First-principles data

With DD-PBE0 on HSE06 geometries, we obtain for the Cu_Mg defect in rock-salt MgO (charge 0, spin 1/2, about D4h symmetry) a total spin population on the Cu atoms of 0.81 electrons, a total spin population on the Mg atoms of 0.00 electrons and a total spin population on the O atoms of 0.19 electrons.
Calculations on S on O's site next to interstitial Cu in α-quartz SiO2 (P3221) (charge 0, spin 1/2, about C1 symmetry) with DD-PBE0 on HSE06 geometries (remark: this charge is never the stable one) yield a total spin population on the Cu atoms of 0.30 electrons, a total spin population on the O atoms of 0.23 electrons, a total spin population on the S atoms of 0.23 electrons and a total spin population on the Si atoms of 0.24 electrons.
Calculations on Li_Zn–Cu_Zn in wurtzite ZnO (P6₃mc) (0 charge state, spin-1, near-Cs symmetry) with HSE yield a total spin population on the Cu atoms of 1.00 electrons, a total spin population on the Li atoms of 0.00 electrons, a total spin population on the O atoms of 0.96 electrons and a total spin population on the Zn atoms of 0.03 electrons.